Formula	Space group	Theory	Result	lab value
BaRu2Sb2	I4/mmm, #139	r2SCAN+rVV10	theoretical density 8.04 g/cm3; decomposition energy (negative if stable) 58 meV/atom; cohesive energy per atom 4.76 eV/atom; DOS at the Fermi level 0.32 per eV per atom	-
antimonyl bromide	P4/nmm, #129	r2SCAN+D4	theoretical density 6.01 g/cm3; decomposition energy (negative if stable) 44 meV/atom	-
ZrFe4P2H	Pmn21, #31	DFT-r2SCAN	theoretical density 6.88 g/cm3; decomposition energy (negative if stable) 97 meV/atom; cohesive energy per atom 4.65 eV/atom; DOS at the Fermi level 0.44 per eV per atom	-
CsLuF4	C2221	DFT-r2SCAN	theoretical density 6.08 g/cm3; cohesive energy per atom 5.32 eV/atom	-
lead tetroxide	Pbam, #55	r2SCAN+rVV10	theoretical density 9.87 g/cm3; decomposition energy (negative if stable) 19 meV/atom; cohesive energy per atom 4.14 eV/atom	Pb3O4 (minium, P42/mbc): density = 9.1 g/cm³ (given as specific gravity); Pb3O4 (tetragonal, P42/mbc): cohesive energy = 3.3927 eV per atom (0 K)
Li9Sn2Si	Pm	DFT-r2SCAN	theoretical density 2.70 g/cm3; decomposition energy (negative if stable) 17 meV/atom; cohesive energy per atom 2.48 eV/atom; DOS at the Fermi level 0.17 per eV per atom	-
MnCoSi4	P4/mmm, #123	DFT-r2SCAN	theoretical density 5.06 g/cm3; decomposition energy (negative if stable) 62 meV/atom; cohesive energy per atom 4.69 eV/atom; DOS at the Fermi level 0.30 per eV per atom	-
Sr2AgO2I	R-3m, #166	r2SCAN+rVV10	theoretical density 5.01 g/cm3; decomposition energy (negative if stable) 74 meV/atom; cohesive energy per atom 4.43 eV/atom	-
Co3Ni2Be4P	Cmmm	DFT-r2SCAN	theoretical density 6.77 g/cm3; decomposition energy (negative if stable) 45 meV/atom; cohesive energy per atom 4.58 eV/atom; DOS at the Fermi level 0.31 per eV per atom	-
Li2Mn3V2Cl12	P312, #149	DFT-PBE	theoretical density 2.96 g/cm3; cohesive energy per atom 3.49 eV/atom	-
Li2SrGe	Pmmn, #59	DFT-PBE	theoretical density 3.11 g/cm3; decomposition energy (negative if stable) -29 meV/atom; cohesive energy per atom 2.57 eV/atom; DOS at the Fermi level 0.12 per eV per atom	-
Fe2RhSi	P42/mmc	DFT-r2SCAN	theoretical density 8.31 g/cm3; decomposition energy (negative if stable) 41 meV/atom; cohesive energy per atom 5.26 eV/atom; DOS at the Fermi level 0.44 per eV per atom	-